## CuBiS2 (R-3m), (11-20) surface, 4.2 Å film
r²SCAN results
electron affinity χ: 3.10 eV

## KLi2AcBi2 (P-3m1), (11-20) surface, 7.3 Å film
GGA-PBEsol results
electron affinity χ: 3.03 eV

## TlCdSb (Pnma), (010) surface, 9.9 Å film
r2SCAN+SOC results
electron affinity χ: 3.82 eV

## Rb2NiSb2, (100) film, about 7 Å thick (on the ordered crystal's own axes), with Bi for the outermost Sb
HLE16 results
electron affinity χ: 2.25 eV

## Hg2Zn3Te5 (mercury zinc telluride) (I-4m2), (100) surface plane, 6.6-Å-thick slab
DFT-LDA results
electron affinity χ: 3.75 eV

## Hg3Zn2Te5 (C2), (100) surface, 10.0 Å film
vdW-DF3-opt2 results
electron affinity χ: 4.31 eV

## ZnSnO3 (zinc tin oxide) (Pnc2), (010) surface plane, 15.6-Å-thick slab
GGA-PBEsol results
electron affinity χ: 5.13 eV

## cubic double perovskite Cs2KInCl6, (110) surface plane, 15.4-Å-thick slab
HSEsol+SOC results
electron affinity χ: 2.76 eV

## InGa3N3As (Cm), (010) surface plane, 7.0-Å-thick slab
r²SCAN results
electron affinity χ: 4.37 eV

## Mo2SSeTe2, sheet
DFT-LDA results
remark: doubtful
electron affinity χ: 4.09 eV

## InGaAsSb (P3m1), (11-20) surface plane, 4.3-Å-thick slab
GGA-PBEsol results
electron affinity χ: 3.75 eV

## In5NAs3Sb (R3m), (11-20) surface plane, 6.3-Å-thick slab
GGA-PBEsol results
electron affinity χ: 4.40 eV

## CsBr2 (cesium bromide) (I4/mmm), (110) surface plane, 3.4-Å-thick slab
MS1 results
electron affinity χ: 2.76 eV

## YFBr2 (P63/mmc), sheet, 3 layers
r2SCAN+D3(BJ) results
electron affinity χ: 3.41 eV

## AgBGeO4 (I-4), (100) surface, 12.1 Å film
LAK results
electron affinity χ: 3.42 eV

## CdZnGe2O6 (C2/c), (001) surface plane, 5.3-Å-thick slab
GGA-PBEsol results
electron affinity χ: 5.98 eV

## Cs2AgAuCl2Br4 (I4/mmm), (100) surface, 15.1 Å film
r²SCAN results
electron affinity χ: 5.28 eV

## SrYAgSSe2 (Cmcm), (110) surface plane, 11.8-Å-thick slab
r2SCAN+rVV10 results
electron affinity χ: 3.27 eV

## AgIBr2 (C2/m), (100) surface plane, 14.7-Å-thick slab
rMGGAC results
electron affinity χ: 4.88 eV

## CaTiF6 (calcium titanium fluoride) (C2/m), (010) surface plane, 11.6-Å-thick slab
SCAN+rVV10 results
electron affinity χ: 4.73 eV

## SnSeTe (Pnma), (010) surface plane, 8.0-Å-thick slab
rev-vdW-DF2 results
electron affinity χ: 4.62 eV

## MgCd3Zn2S6, (10-10) film, about 12 Å thick ({11-20} on the underlying hexagonal axes), with O for the outermost S
r²SCAN results
electron affinity χ: 3.76 eV

## B2PSb (R3m), (11-20) surface, 8.6 Å film
rev-vdW-DF2 results
electron affinity χ: 4.90 eV

## Sb6S4Te5 (C2/m), two-dimensional structure, 1-layer
HISS+SOC results
electron affinity χ: 4.74 eV